First-principles data

* γ-polytype InSe (R3m) where Sn occupies 2% of the In sites, dopant density 3.4 × 10²⁰ cm⁻³, bulk layered crystal, periodic array of neutral dopants, site beside 3 Se and 1 In (in its layer's upper half, along z), at the undoped r2SCAN+rVV10 lattice, site symmetry m, no spin-orbit coupling: TASK on r2SCAN+rVV10 geometries (remark: not checked against measurements; another form is close in energy, and other methods may prefer it) energy shift of the top of the valence band on doping, with the cores of the host atoms lined up -0.012 eV, Bloch spectral weight of the VB edge 99 %, tin character of the valence band edge 0.4 %, valence band edge spin splitting (minority minus majority) 0.008 eV, doping-induced conduction band edge shift (aligned at the host cores) -0.035 eV, retained spectral weight at the conduction band minimum (CBM) 69 %
* Pb-doped Si₃Ge (P-4m2, 1.5×10²¹ cm⁻³, 12.5% of Ge sites substituted), chemically ordered alloy, periodic neutral impurities, r2SCAN lattice of the undoped host, spin-orbit coupling neglected: TASK on r2SCAN geometries (remark: not checked against measurements) energy shift of the top of the valence band on doping, with the cores of the host atoms lined up 0.110 eV, Bloch spectral weight of the VB edge 95 %, lead character of the valence band edge 7.8 %, doping-induced conduction band edge shift (aligned at the host cores) -0.131 eV, retained spectral weight at the conduction band minimum (CBM) 92 %, Pb contribution to the conduction band minimum 9.6 %
* heavily Mo-doped In₂O₃ (Ia-3) with 1.56% substitution on the In sublattice (4.8×10²⁰ cm⁻³), neutral impurity under periodic boundary conditions, site surrounded by 6 O, site-symmetry group -3, cell held at the undoped r2SCAN lattice, without spin-orbit coupling: r²SCAN (remark: not checked against measurements; another form is close in energy, and other methods may prefer it; dopant states pin the Fermi level, so the carrier count is an estimate) energy shift of the top of the valence band on doping, with the cores of the host atoms lined up -0.018 eV, Bloch spectral weight of the VB edge 95 %, molybdenum character of the valence band edge 0.1 %, valence band edge spin splitting (minority minus majority) 0.005 eV, doping-induced conduction band edge shift (aligned at the host cores) 0.023 eV, retained spectral weight at the conduction band minimum (CBM) 93 %
* GaP (F-43m) with Sn on 3.12% of the Ga sites (7.7×10²⁰ cm⁻³), periodic array of neutral dopants, at the undoped r2SCAN lattice, no spin-orbit coupling: LAK on r2SCAN geometries (remark: not checked against measurements) energy shift of the top of the valence band on doping, with the cores of the host atoms lined up -0.040 eV, Bloch spectral weight of the VB edge 100 %, tin character of the valence band edge 0.8 %, doping-induced conduction band edge shift (aligned at the host cores) -0.078 eV, retained spectral weight at the conduction band minimum (CBM) 95 %, Sn contribution to the conduction band minimum 7.5 %
* HfS2 (P-3m1) with P on 1.04% of the S sites (3.1×10²⁰ cm⁻³), layered bulk, periodic dopants (q = 0), undoped r2SCAN+rVV10 cell, w/o SOC: TASK on r2SCAN+rVV10 geometries (remark: not checked against measurements) energy shift of the top of the valence band on doping, with the cores of the host atoms lined up 0.024 eV, Bloch spectral weight of the VB edge 59 %, phosphorus character of the valence band edge 7.0 %, valence band edge spin splitting (minority minus majority) -0.042 eV, doping-induced conduction band edge shift (aligned at the host cores) 0.009 eV, retained spectral weight at the conduction band minimum (CBM) 100 %
* F-43m InSb containing 9.0×10²⁰ cm⁻³ of Bi_Sb defects (6.25% of Sb sites), ordered neutral dopants, r2SCAN+rVV10 lattice parameters of the pristine host, spin-orbit coupling neglected: TASK on r2SCAN geometries (remark: not checked against measurements) energy shift of the top of the valence band on doping, with the cores of the host atoms lined up 0.034 eV, Bloch spectral weight of the VB edge 99 %, bismuth character of the valence band edge 5.4 %, doping-induced conduction band edge shift (aligned at the host cores) -0.058 eV, retained spectral weight at the conduction band minimum (CBM) 99 %, Bi contribution to the conduction band minimum 3.1 %
* HfS₂ (P-3m1) with Nb replacing 11.1% of the Hf atoms, i.e. 1.7×10²¹ Nb atoms per cm³, layered bulk, periodic dopants (q = 0), undoped r2SCAN+rVV10 cell, w/o SOC: r2SCAN on r2SCAN+rVV10 geometries (remark: not checked against measurements; its carriers are neither clearly free nor bound) energy shift of the top of the valence band on doping, with the cores of the host atoms lined up -0.019 eV, Bloch spectral weight of the VB edge 100 %, niobium character of the valence band edge 0.1 %, valence band edge spin splitting (minority minus majority) 0.004 eV
* F-43m InP containing 6.1×10²⁰ cm⁻³ of B_In defects (3.12% of In sites), ordered neutral dopants, r2SCAN+rVV10 lattice parameters of the pristine host, spin-orbit coupling neglected: HSE06 on r2SCAN geometries (remark: not checked against measurements) energy shift of the top of the valence band on doping, with the cores of the host atoms lined up 0.001 eV, Bloch spectral weight of the VB edge 95 %, boron character of the valence band edge 0.3 %, doping-induced conduction band edge shift (aligned at the host cores) -0.151 eV, retained spectral weight at the conduction band minimum (CBM) 89 %, B contribution to the conduction band minimum 2.5 %
* 4H-SiC (P63mc) doped with manganese to 3.0×10²¹ cm⁻³ (6.25% of the carbon sites), neutral dopants in a periodic cell, on a hexagonal site adjacent to 4 Si, pure-host r2SCAN lattice, site symmetry m, spin-orbit coupling excluded: r²SCAN (remark: not checked against measurements; another form is close in energy, and other methods may prefer it) energy shift of the top of the valence band on doping, with the cores of the host atoms lined up -0.210 eV, Bloch spectral weight of the VB edge 69 %, manganese character of the valence band edge 5.6 %, valence band edge spin splitting (minority minus majority) -0.002 eV
* Si₃Ge:Pb (P-4m2, [Pb] = 3.8×10²⁰ cm⁻³, 1.04% of Si sites), chemically ordered alloy, supercell of neutral dopants, mm2 dopant site with 2 Si and 2 Ge nearest neighbors, lattice constants from undoped r2SCAN, SOC not included: LAK on r2SCAN geometries (remark: not checked against measurements; another form is close in energy, and other methods may prefer it) energy shift of the top of the valence band on doping, with the cores of the host atoms lined up 0.047 eV, Bloch spectral weight of the VB edge 95 %, lead character of the valence band edge 3.4 %, doping-induced conduction band edge shift (aligned at the host cores) 0.002 eV, retained spectral weight at the conduction band minimum (CBM) 99 %, Pb contribution to the conduction band minimum 0.5 %
* InAlP₂:C (P-4m2, [C] = 3.4×10²⁰ cm⁻³, 3.12% of In sites), long-range-ordered alloy, q = 0 dopant with periodic images, r2SCAN lattice of the undoped host, site point group m, no SOC: TASK on r2SCAN geometries (remark: not checked against measurements; another form is close in energy, and other methods may prefer it) energy shift of the top of the valence band on doping, with the cores of the host atoms lined up 0.040 eV, Bloch spectral weight of the VB edge 73 %, carbon character of the valence band edge 0.3 %, valence band edge spin splitting (minority minus majority) 0.023 eV, doping-induced conduction band edge shift (aligned at the host cores) 0.052 eV, retained spectral weight at the conduction band minimum (CBM) 76 %
* F-43m AlAs containing 3.4×10²⁰ cm⁻³ of C_Al defects (1.56% of Al sites), neutral dopants on a regular lattice, r2SCAN cell of the dopant-free crystal, SOC off: r²SCAN (remark: not checked against measurements) energy shift of the top of the valence band on doping, with the cores of the host atoms lined up 0.011 eV, Bloch spectral weight of the VB edge 99 %, carbon character of the valence band edge 0.2 %, valence band edge spin splitting (minority minus majority) 0.005 eV, doping-induced conduction band edge shift (aligned at the host cores) -0.010 eV, retained spectral weight at the conduction band minimum (CBM) 96 %
* ZnO (P63mc) at a doping level of 2.6×10²¹ cm⁻³ (6.25% substitution of Zn by Ta), periodic array of neutral dopants, undoped r2SCAN lattice, site symmetry 1, no SOC: r²SCAN (remark: not checked against measurements; the host is distorted throughout the cell; another form is close in energy, and other methods may prefer it; its carriers are neither clearly free nor bound) energy shift of the top of the valence band on doping, with the cores of the host atoms lined up -0.047 eV, Bloch spectral weight of the VB edge 53 %, tantalum character of the valence band edge 0.1 %
* InAlP₂:Si (P-4m2, [Si] = 6.8×10²⁰ cm⁻³, 6.25% of Al sites), chemically ordered alloy, periodic neutral impurities, r2SCAN lattice of the undoped host, spin-orbit coupling neglected: TASK on r2SCAN geometries (remark: not checked against measurements) energy shift of the top of the valence band on doping, with the cores of the host atoms lined up -0.029 eV, Bloch spectral weight of the VB edge 99 %, silicon character of the valence band edge 0.3 %, doping-induced conduction band edge shift (aligned at the host cores) -0.080 eV, retained spectral weight at the conduction band minimum (CBM) 97 %, Si contribution to the conduction band minimum 3.7 %
* GaAlAs₂:Si (P-4m2, [Si] = 6.8×10²⁰ cm⁻³, 3.12% of As sites), chemically ordered alloy, periodic neutral impurities, r2SCAN lattice of the undoped host, spin-orbit coupling neglected: HSE06 on r2SCAN geometries (remark: not checked against measurements) energy shift of the top of the valence band on doping, with the cores of the host atoms lined up 0.147 eV, Bloch spectral weight of the VB edge 94 %, silicon character of the valence band edge 5.1 %, doping-induced conduction band edge shift (aligned at the host cores) 0.053 eV, retained spectral weight at the conduction band minimum (CBM) 96 %, Si contribution to the conduction band minimum 0.4 %
* bulk AlSb (F-43m) in which Ge substitutes for 6.25% of the Sb (N_Ge = 1.1×10²¹ cm⁻³), ordered neutral dopants, r2SCAN+rVV10 lattice parameters of the pristine host, spin-orbit coupling neglected: HSE06 on r2SCAN geometries (remark: not checked against measurements) energy shift of the top of the valence band on doping, with the cores of the host atoms lined up 0.141 eV, Bloch spectral weight of the VB edge 99 %, germanium character of the valence band edge 5.6 %, doping-induced conduction band edge shift (aligned at the host cores) 0.069 eV, retained spectral weight at the conduction band minimum (CBM) 100 %, Ge contribution to the conduction band minimum 1.5 %
* Zn₂SnO₄ (P₄₁₂₂) doped with Si on 3.12% of the Zn sites (7.7×10²⁰ cm⁻³), neutral impurity under periodic boundary conditions, site surrounded by 4 O, site-symmetry group 2, cell held at the undoped r2SCAN lattice, without spin-orbit coupling: r²SCAN (remark: not checked against measurements; another form is close in energy, and other methods may prefer it) energy shift of the top of the valence band on doping, with the cores of the host atoms lined up -0.022 eV, Bloch spectral weight of the VB edge 91 %, silicon character of the valence band edge 0.0 %, doping-induced conduction band edge shift (aligned at the host cores) -0.122 eV, retained spectral weight at the conduction band minimum (CBM) 97 %, Si contribution to the conduction band minimum 0.9 %
* F-43m SiGe containing 3.7×10²⁰ cm⁻³ of O_Ge defects (1.56% of Ge sites), ordered alloy, periodic array of neutral dopants, at the undoped r2SCAN lattice, site symmetry mm2, no spin-orbit coupling: TASK on r2SCAN geometries (remark: not checked against measurements) energy shift of the top of the valence band on doping, with the cores of the host atoms lined up -0.056 eV, Bloch spectral weight of the VB edge 87 %, oxygen character of the valence band edge 0.4 %, doping-induced conduction band edge shift (aligned at the host cores) -0.040 eV, retained spectral weight at the conduction band minimum (CBM) 83 %, O contribution to the conduction band minimum 1.8 %
* MoSe₂ (2H polytype, P63/mmc) containing 6.7×10²⁰ W atoms per cm³ on 4.17% of its Mo lattice sites, layered bulk, periodic dopants (q = 0), undoped r2SCAN+rVV10 cell, w/o SOC: TASK on r2SCAN+rVV10 geometries (remark: not checked against measurements) energy shift of the top of the valence band on doping, with the cores of the host atoms lined up 0.001 eV, Bloch spectral weight of the VB edge 100 %, tungsten character of the valence band edge 2.3 %, doping-induced conduction band edge shift (aligned at the host cores) 0.004 eV, retained spectral weight at the conduction band minimum (CBM) 96 %, W contribution to the conduction band minimum 0.9 %
* Si₃Ge:N (P-4m2, [N] = 3.8×10²⁰ cm⁻³, 1.04% of Si sites), ordered alloy, periodic array of neutral dopants, site next to 4 Si, undoped r2SCAN lattice, site symmetry m, no SOC: r²SCAN (remark: not checked against measurements; another form is close in energy, and other methods may prefer it) energy shift of the top of the valence band on doping, with the cores of the host atoms lined up -0.016 eV, Bloch spectral weight of the VB edge 94 %, nitrogen character of the valence band edge 1.1 %, valence band edge spin splitting (minority minus majority) -0.009 eV, doping-induced conduction band edge shift (aligned at the host cores) 0.004 eV, retained spectral weight at the conduction band minimum (CBM) 97 %
* Se-doped cubic BN (F-43m) with 6.25% of the N sites substituted (5.3×10²¹ cm⁻³), neutral dopants on a regular lattice, r2SCAN cell of the dopant-free crystal, SOC off: TASK on r2SCAN geometries (remark: not checked against measurements) energy shift of the top of the valence band on doping, with the cores of the host atoms lined up 0.369 eV, Bloch spectral weight of the VB edge 82 %, selenium character of the valence band edge 16 %, doping-induced conduction band edge shift (aligned at the host cores) -0.460 eV, retained spectral weight at the conduction band minimum (CBM) 97 %, Se contribution to the conduction band minimum 11 %
* bulk GaP (F-43m) in which C substitutes for 6.25% of the P (N_C = 1.5×10²¹ cm⁻³), neutral dopants on a regular lattice, r2SCAN cell of the dopant-free crystal, SOC off: HSE06 on r2SCAN geometries (remark: not checked against measurements) energy shift of the top of the valence band on doping, with the cores of the host atoms lined up 0.119 eV, Bloch spectral weight of the VB edge 98 %, carbon character of the valence band edge 4.2 %, doping-induced conduction band edge shift (aligned at the host cores) 0.081 eV, retained spectral weight at the conduction band minimum (CBM) 95 %, C contribution to the conduction band minimum 0.7 %
* rutile GeO2 (P42/mnm) with W on 4.17% of the Ge sites (1.5×10²¹ cm⁻³), periodic array of neutral dopants, at the undoped r2SCAN lattice, site symmetry mmm, no spin-orbit coupling: HSE06 on r2SCAN geometries (remark: not checked against measurements; another form is close in energy, and other methods may prefer it) energy shift of the top of the valence band on doping, with the cores of the host atoms lined up -0.016 eV, Bloch spectral weight of the VB edge 99 %, tungsten character of the valence band edge 0.1 %, valence band edge spin splitting (minority minus majority) 0.014 eV, doping-induced conduction band edge shift (aligned at the host cores) 0.181 eV, retained spectral weight at the conduction band minimum (CBM) 95 %
* HfS₂ (P-3m1) with 1.04% of the S sites occupied by N (3.1×10²⁰ cm⁻³), layered bulk, periodic dopants (q = 0), undoped r2SCAN+rVV10 cell, w/o SOC: TASK on r2SCAN+rVV10 geometries (remark: not checked against measurements) energy shift of the top of the valence band on doping, with the cores of the host atoms lined up 0.014 eV, Bloch spectral weight of the VB edge 96 %, nitrogen character of the valence band edge 0.2 %, doping-induced conduction band edge shift (aligned at the host cores) 0.026 eV, retained spectral weight at the conduction band minimum (CBM) 93 %, N contribution to the conduction band minimum 0.0 %